Calculated properties

Sr₂TaNb₄CO₈ (C2) (long dopant–dopant distance) was studied in optB88-vdW, where its average DOS within approximately ±0.4 eV of the Fermi level equals 0.203 states/eV per atom.
La₅YSb₆ (C2/m) was studied in OFR2 (remark: doubtful: it includes the strain energy of another functional's geometry), where its enthalpy of formation equals -1.40 eV atom⁻¹.
Ti-site Cu (Cu_Ti) in ilmenite magnesium titanium trioxide (1 in every 14 substituted) was studied in PBEsol, where its net μ_spin per cell equals 1 μB and its largest on-site spin moment equals 0.431 μB.
Within SevenNet-l3i5 (machine-learned potential), Ta₄W₂Mo₃(101̄0) (P3̄m1) (film 7.8 angstroms in thickness) is found to have a surface energy γ of 3.23 J/m2.
Hf₆Sb₂As (P6̄2m) was studied in PET-OMat-S (machine-learned potential), where its lowest optical phonon frequency at Γ (imaginary shown as negative) equals 49.49 cm-1.
Within MACE-MPA-0 (machine-learned potential), a neutral Ba vacancy defect (Vac_Ba) in NaBaHgBi (F4̄3m) (32-atom cell, chemical potentials of the pure elements) is found to have an E_f of 2.07 eV.
Within r2SCAN, an ultrathin sheet of FeNb₂S₆ (C2/m) (1-layer slab) is found to have an average DOS within approximately ±0.2 eV of the Fermi level of 0.179 states/eV per atom, a spin polarisation of the electronic states near the Fermi level of -12.28 % and a largest on-site spin moment of 2.533 μB.
Within PBEsol, O-site N (N_O) in Ba₂LaIrO₆ (R3̄) (1 in every 18 substituted) (remark: doubtful) is found to have a ΔE_sub of 3.58 eV.
The (001) surface of Sc2N (I41/amd) (9.5 Å film) was studied in r2SCAN, where its surface energy γ equals 1.32 J/m2.
The (10-10) surface of V2W (P-3m1) (3.7 Å film) was studied in r2SCAN+D3(BJ), where its work function equals 4.27 eV.
PtAu₄Ag(010) (Cmc2₁) (film 14.8 angstroms in thickness) was studied in r2SCAN (remark: doubtful: the cells may differ in a second way, such as a distortion that only some of them made, so their differences needn't come from the stated change), where its distance between the top and bottom atomic planes of the slab equals 13.54 Å.
Sb-site Se (Se_Sb) (site 3 of 4) in ordered GaAs₀.₃₇₅Sb₀.₆₂₅ (Amm2) (1 in every 10 substituted) was studied in HSE06, where its calculated largest gap near E_F equals 0.511 eV and its calculated electronic gap between occupied and empty levels equals 0.000 eV.
Within PBEsol, Al substituting for Zn in CaZn (R-3m) (1 in 14) is found to have an average DOS within approximately ±0.4 eV of the Fermi level of 0.740 states/eV per atom.
Within r2SCAN, the (010) surface of TlHClBr (Cm) (12.5 Å film) is found to have a calculated lowest direct bandgap of 3.959 eV.
Within HSE06, CoAu₅Sn₂ (Pm) is found to have a calculated band gap E_g of 0.00 eV.
Within PBEsol, a neutral Nb vacancy in Nb2AuC (R-3m) (28-atom cell) is found to have an average DOS within approximately ±0.4 eV of the Fermi level of 0.523 states/eV per atom.
The (11-20) surface of BeZnTe2 (P3m1) (8.2 Å film) was studied in HSE06, where its surface energy γ equals 0.24 J/m2.
Si substituting for C in Y2CS (R-3m) (1 in 7) was studied in r2SCAN, where its lattice constant a equals 3.772 Å, its c-axis lattice parameter equals 19.16 Å, its mean dopant–neighbour distance over the 6 closest atoms equals 2.738 Å and its ΔV/V (per-atom volumes) equals 3.360 %.
Within PBEsol, Si-site Al (Al_Si) in a sheet of silicon monotelluride (SiTe) (1 in every 18 substituted) (remark: doubtful) is found to have a work function of 4.49 eV.
Within BLYP, La-site Lu (Lu_La) in CaLaPdCu (F4̄3m) (1 in every 8 substituted) (remark: doubtful: it includes the strain energy of another functional's geometry) is found to have a ΔE_sub of 0.12 eV.
Within PBEsol, Mn₆AlGa₂B₆ (C2/m) is found to have a mean interatomic distance between aluminum and its 2 nearest neighbouring atoms of 2.277 Å and a mean interatomic distance between gallium and its 2 nearest neighbouring atoms of 2.310 Å.
Ni₃Au (I4/mmm) was studied in PBEsol+DMFT, where its long-time d-shell moment in the paramagnet (maximum over sites) equals 0.381 μB and its largest instantaneous d-shell moment m_inst equals 1.027 μB.
Within HSE06, Ga₄AlN₂As₃(112̄0) (R3m) (film 3.7 angstroms in thickness) is found to have a calculated band gap E_g of 2.74 eV.
Within PBEsol, the (11-20) surface of CdHgO2 (R-3m) (7.0 Å film) is found to have a calculated lowest direct bandgap of 1.058 eV.